Crystal	Space group	System	Method	Remark	Result
a-HfO2 with an OH site density of 6.7 sites/nm²	-	reaction OH* + BuCCH → C6H9* + H2O (BuCCH = 1-hexyne), 1.19 nm² supercell, gas pressure 10 Pa	transition-state theory on rev-vdW-DF2//r2SCAN+rVV10	this method missed its lab check on sticking probabilities; one patch of a glass that a learned potential made	log10 of the site-normalised net rate (s⁻¹) at 150 °C, parallel reactions not considered -5.4; log10 of the site-normalised net rate (s⁻¹) at 250 °C, parallel reactions not considered -3.8; log10 of the site-normalised net rate (s⁻¹) at 350 °C, parallel reactions not considered -2.8; log10 of the site-normalised net rate (s⁻¹) at 450 °C, parallel reactions not considered -2.3
excess In atom in non-crystalline Si2N2O	-	charge state +1, EF at midgap, averaged over the lowest-energy site of each cell	DFT-r2SCAN	not checked against measurements; a learned potential made the glass	solution energy relative to bulk In 1.25 eV; solution energy relative to a free indium atom -1.15 eV
D022-TiGa3	I4/mmm	-	DFT-PBEsol	not checked against measurements	(ρ₀λ)_a, constant mean free path 13.8 ×10⁻¹⁶ Ω m²; (ρ₀λ)_c, constant mean free path 15.2 ×10⁻¹⁶ Ω m²; directionally averaged resistivity–mean free path product, constant-λ approximation 14.3 ×10⁻¹⁶ Ω m²
an isolated pair of neutral Mo and Os atoms	-	lowest electronic state found, spin-unrestricted	scalar-relativistic MP2	unlike r2SCAN's	difference between the numbers of majority- and minority-spin electrons at 0.6 Å 2; difference between the numbers of majority- and minority-spin electrons at 1.2 Å 2
Cl_O in amorphous In-Zn oxide (In:Zn = 1:5)	-	n-type limit (EF at the CBM), ½Cl2 and ½O2 reservoirs, O site with pre-defect bonds to Zn of 1.94, 1.94, 2.03 and 2.14 Å	DFT-HSE06	a learned potential made the glass; not checked against measurements; one site in one model; includes a lasting rearrangement of the glass	formation energy at charge -1 3.33 eV
RuH(PF2)2(PF3) adsorbed on Ru(0001)	-	-	rev-vdW-DF2	-	total net Bader charge summed over the adsorbate atoms -0.47 e; ΔΦ_ads at an area of 1.59 nm² per adsorbate 0.52 eV; maximum harmonic vibrational wavenumber of the adsorbate 1077 cm-1
non-crystalline InGaZnO4 formed by cooling at 3 kelvin per picosecond	-	Ga atom (bonded to 4 O; 3.43 Å from the defect) at an O vacancy holding one H (charge +1; as H on metal; the missing O was bonded to 1 In and 2 Ga; nearest metals Ga at 1.5 Å, Ga at 2.0 Å, In at 2.5 Å, In at 3.2 Å and Ga at 3.6 Å)	LAK on r2SCAN geometries	such values missed their lab check; a learned potential made the glass; includes a lasting rearrangement of the glass	⁷¹Ga NMR quadrupolar coupling parameter C_Q 17.1 MHz
elementary step AlCl2I* → AlCl2* + I* at the Al/Sc-terminated (111) surface of Al3Sc	-	-	optB88-vdW//rev-vdW-DF2	this method puts whole depositions too far uphill	reaction energy with each species adsorbed separately -0.13 eV
Ga-Zn-O in the amorphous phase (Ga:Zn at. ratio 1:1)	-	Ga atom (bonded to 4 O at 1.81 to 1.86 Å), defect-free, melt-quenched sample 1	LAK on r2SCAN geometries	such values missed their lab check; a learned potential made the glass	⁷¹Ga NMR quadrupolar coupling parameter C_Q -8.8 MHz
amorphous In-Ga-Zn-O (In:Ga:Zn = 2:1:2)	-	O atom (bonded to 2 In and 1 Ga; to 2 In, 1 Ga and 1 Zn without the defect; 2.26 Å from the defect) at an O vacancy holding two H (charge +2; as one H on metal and a hydroxyl; the missing O was bonded to 2 In, 1 Ga and 1 Zn; nearest metals Zn at 1.9 Å, In at 2.2 Å, Ga at 2.4 Å, In at 2.6 Å and Zn at 3.2 Å)	HSE06 on r2SCAN geometries	such values missed their lab check; a learned potential made the glass	electric quadrupole coupling constant C_Q of the O-17 nucleus 5.01 MHz
amorphous Y2Si2O7	-	reaction Y-O + H2O → Y-OH + H-O of one molecule with one Y-O bond, at one 2.19 Å bond picked as typical, with the attacked Y bonded to 7 O, and the leaving O to 1 Si and 2 Y at angles of 108° and 141° to the bond	r2SCAN+rVV10	this method missed its lab check on reaction energies; a learned potential made the glass; other bonds change too; the search is unsure in glasses with a metal; the attacked bond doesn't fully break	overall reaction energy from the free gas molecule and guest-free glass to the product (negative if downhill) 0.20 eV
bare Cu(111) surface	-	reaction [C5H4N]* + MoO2Cl2 → Cl* + [C5H4N]MoO2Cl* at a full inhibitor layer of pyridine (bound by pyridine → C5H4N* + ½ H2; 4.7 per nm²), lateral cell area: 1.48 nm²	rev-vdW-DF2//r2SCAN+rVV10	not checked against measurements	energy change of reaction from isolated reactants to adsorbed products 0.55 eV